DFT results

We ran DFT-LDA on the (110) surface of HfZrAg [P4/mmm] (9.0 Å film) and found that its DOS within ~0.2 eV of EF is 1.285 states/eV per atom. We ran MVS on a slab model of the (110) surface of titanium molybdenum carbide (TiMoC) (~8 Å thick) and found that its DOS within ~0.2 eV of EF is 0.615 states/eV per atom. We ran DFT-LDA on the (110) surface plane of Mo2IrCo intermetallic [P4/mmm] (7.6 Å thick film) and found that its DOS within ~0.2 eV of EF is 1.107 states/eV per atom. We ran HSE on the (001) surface plane of lanthanum nickel sulfide (La2NiS) [Cmcm] (4.1 Å thick film) (remark: doubtful) and found that its DOS within ~0.2 eV of EF is 0.592 states/eV per atom. When the (100) surface plane of Pd3In intermetallic [Pmmn] (6.9 Å thick film) is calculated with mBEEF, the DOS within ~0.2 eV of EF is 0.433 states/eV per atom. When niobium boride (Nb3B2) [P4/mbm] is calculated with BEEF-vdW, the DOS within ~0.2 eV of EF is 0.271 states/eV per atom. When the (101) surface of RhPd5 [P4/mmm] (10.6 Å film) is calculated with AM05 (remark: doubtful), the DOS within ~0.2 eV of EF is 2.160 states/eV per atom. When Hf2ZrC3 [I4/mmm] is calculated with GGA-PBEsol, the DOS within ~0.2 eV of EF is 0.141 states/eV per atom. We ran SOGGA on the (10-11) surface plane of La6Al7 intermetallic [R-3m] (14.9 Å thick film) and found that its DOS within ~0.2 eV of EF is 0.890 states/eV per atom. When the (001) surface plane of CoCu3Sn6 intermetallic [P21/c] (18.2 Å thick film) is calculated with r2SCAN+rVV10, the DOS within ~0.2 eV of EF is 0.440 states/eV per atom. We ran r²SCAN on the (110) surface plane of Zr2TaFe intermetallic [P4mm] (6.6 Å thick film) and found that its DOS within ~0.2 eV of EF is 0.846 states/eV per atom, its spin polarisation near the Fermi level is -20.67 % and its maximum local spin moment is 2.120 Bohr magnetons. When the (110) surface plane of magnesium ruthenium rhodium silicide (MgRuRhSi) [F-43m] (8.4 Å thick film) is calculated with HSE (remark: doubtful), the DOS within ~0.2 eV of EF is 0.353 states/eV per atom.